DFT results

- lithium silver oxide (LiAg3O2) (Ibam), (110) surface plane: HSE06, as a correction to r2SCAN (remark: from the mean of two faces 0.5 eV apart) electron affinity by HSE06 3.69 eV, ionisation energy by HSE06 at the most stable face 5.56 eV
- rubidium lithium gallium fluoride (Rb2LiGaF6) (R-3m), (01-12) surface plane: HSE06, as a correction to r2SCAN electron affinity by HSE06 -0.32 eV, ionisation energy by HSE06 at the most stable face 8.58 eV
- BaSrCaWO6 (Cm), (010) surface plane: HSE06, as a correction to r2SCAN electron affinity by HSE06 2.13 eV, ionisation energy by HSE06 at the most stable face 6.69 eV
- thulium silver molybdenum oxide (TmAgMo2O8) (P4/nnc), (101) surface plane: HSE06, as a correction to r2SCAN (remark: 4f levels left out) electron affinity by HSE06 4.71 eV, ionisation energy by HSE06 at the most stable face 8.99 eV
- BaTa2O6 (Pmma), (100) surface: HSE06, as a correction to r2SCAN (remark: from the mean of two faces 1.2 eV apart) electron affinity by HSE06 2.61 eV, ionisation energy by HSE06 at the most stable face 6.68 eV
- calcium zirconium oxide (Ca2ZrO4) (Pbam), (111) surface plane: HSE06, as a correction to r2SCAN electron affinity by HSE06 0.49 eV, ionisation energy by HSE06 at the most stable face 6.01 eV
- MgGa2SiN4 (I-42m), (110) surface plane: HSE06, as a correction to r2SCAN (remark: from the mean of two faces 0.9 eV apart) electron affinity by HSE06 2.42 eV, ionisation energy by HSE06 at the most stable face 6.60 eV
- Bi2Al4O9 (Pbam), (010) surface: HSE06, as a correction to r2SCAN (remark: about 0.3 eV less on a face of like energy) electron affinity by HSE06 2.19 eV, ionisation energy by HSE06 at the most stable face 6.38 eV
- BWO (Aea2), (110) surface plane: HSE06, as a correction to r2SCAN (remark: a learned potential puts a cut that couldn't be used 0.12 J/m² lower) electron affinity by HSE06 3.19 eV, ionisation energy by HSE06 6.74 eV
- tin tungsten oxide (Sn3WO6) (C2/c), (001) surface plane: HSE06, as a correction to r2SCAN electron affinity by HSE06 3.63 eV, ionisation energy by HSE06 at the most stable face 6.52 eV
- Hg2OF2 (C2/m), (11-1) surface plane: HSE06, as a correction to r2SCAN (remark: a learned potential puts a cut that couldn't be used 0.08 J/m² lower) electron affinity by HSE06 5.09 eV, ionisation energy by HSE06 at the most stable face 7.04 eV
- hexagonal perovskite Ba5Nb4O15, (0001) surface plane: HSE06, as a correction to r2SCAN electron affinity by HSE06 1.71 eV, ionisation energy by HSE06 at the most stable face 5.96 eV
- scandium tellurate (P321), (03-32) surface plane: HSE06, as a correction to r2SCAN (remark: about 0.4 eV more on a face of like energy) electron affinity by HSE06 3.32 eV, ionisation energy by HSE06 at the most stable face 8.37 eV
- TeSO4 (Cc), (010) surface plane: HSE06, as a correction to r2SCAN electron affinity by HSE06 3.59 eV, ionisation energy by HSE06 7.89 eV
- columbite-type magnesium niobate, (010) surface plane: HSE06, as a correction to r2SCAN (remark: about 0.7 eV less on a face of like energy) electron affinity by HSE06 3.21 eV, ionisation energy by HSE06 8.51 eV
- plutonium niobium oxide (PuNbO4) (C2/c), (010) surface plane: HSE06, as a correction to r2SCAN electron affinity by HSE06 3.30 eV, ionisation energy by HSE06 5.94 eV